{"compound": "Al(CH3)Cl2* on Al/Ni-terminated NiAl(110)", "method": "detailed balance with unit sticking on RPBE//rev-vdW-DF2", "remark": "the same calculation in rev-vdW-DF2 missed its lab check on binding energies", "log10(k_des/s⁻¹) at 200 °C": 11.2, "log10(k_des/s⁻¹) at 300 °C": 12.1, "log10(k_des/s⁻¹) at 400 °C": 12.8}
{"compound": "adsorbed SiH3OC(CH3)(CHC(CH3)(O)) on Ir(111)", "method": "detailed balance with unit sticking on optB88-vdW//rev-vdW-DF2", "remark": "the same calculation in rev-vdW-DF2 missed its lab check on binding energies; a lower, chelated state may have been missed", "log10(k_des/s⁻¹) at 200 °C": 2.5, "log10(k_des/s⁻¹) at 300 °C": 5.3, "log10(k_des/s⁻¹) at 400 °C": 7.2}
{"compound": "chlorine adatom on the (111) face of NiSi with both nickel and silicon in the terminating layer", "method": "detailed balance with unit sticking on optB88-vdW//rev-vdW-DF2", "remark": "the same calculation in rev-vdW-DF2 missed its lab check on binding energies", "log10(k_des/s⁻¹) at 200 °C": -26.0, "log10(k_des/s⁻¹) at 300 °C": -19.0, "log10(k_des/s⁻¹) at 400 °C": -14.1}
{"compound": "Si3H8 adsorbate on the Si termination of HfSi(210) (axis convention b < c < a)", "method": "detailed balance with unit sticking on rev-vdW-DF2", "remark": "this method missed its lab check on binding energies; an adsorbate has partly split", "log10(k_des/s⁻¹) at 200 °C": -7.5, "log10(k_des/s⁻¹) at 300 °C": -2.7, "log10(k_des/s⁻¹) at 400 °C": 0.6}
{"compound": "c-CH2CH2CH2CH2CH2/Rh(111)", "method": "detailed balance with unit sticking on optB88-vdW//rev-vdW-DF2", "remark": "the same calculation in rev-vdW-DF2 missed its lab check on binding energies", "log10(k_des/s⁻¹) at 200 °C": 8.4, "log10(k_des/s⁻¹) at 300 °C": 9.7, "log10(k_des/s⁻¹) at 400 °C": 10.6}
{"compound": "CH2CCH2 adsorbate on RuAl(100), Al-terminated", "method": "detailed balance with unit sticking on rev-vdW-DF2", "remark": "this method missed its lab check on binding energies", "log10(k_des/s⁻¹) at 200 °C": -0.8, "log10(k_des/s⁻¹) at 300 °C": 2.4, "log10(k_des/s⁻¹) at 400 °C": 4.6}
{"compound": "BH3 adsorbed on the Mo (110) facet", "method": "detailed balance with unit sticking on optB88-vdW//rev-vdW-DF2", "remark": "the same calculation in rev-vdW-DF2 missed its lab check on binding energies", "log10(k_des/s⁻¹) at 200 °C": -12.8, "log10(k_des/s⁻¹) at 300 °C": -7.6, "log10(k_des/s⁻¹) at 400 °C": -4.0}
{"compound": "CHCCHCO adsorbed on the Ru (10-11) facet", "method": "detailed balance with unit sticking on RPBE//rev-vdW-DF2", "remark": "the same calculation in rev-vdW-DF2 missed its lab check on binding energies", "log10(k_des/s⁻¹) at 200 °C": -17.5, "log10(k_des/s⁻¹) at 300 °C": -10.9, "log10(k_des/s⁻¹) at 400 °C": -6.3}